Calculated properties

- vasilite (Pd16S7), dilute Zr_{Pd}: r2SCAN meta-GGA solution energy at the solubility limit 0.14 eV, volume change 7.3 Å³ per solute atom
- CrB-type YGe, isolated Sc solute atom: r2SCAN meta-GGA (remark: it replaces Y) solution energy at the solubility limit 0.20 eV, volume change -6.9 Å³ per solute atom
- Fe7Al (space group I4/mmm, tetragonal), isolated V solute atom: r2SCAN meta-GGA (remark: it replaces Al) solution energy at the solubility limit 0.02 eV, volume change -1.1 Å³ per solute atom, impurity magnetic moment -1.8 μB
- rock-salt NbC, isolated Sn solute atom: r2SCAN meta-GGA (remark: it replaces Nb) solution energy at the solubility limit 3.97 eV, volume change 3.9 Å³ per solute atom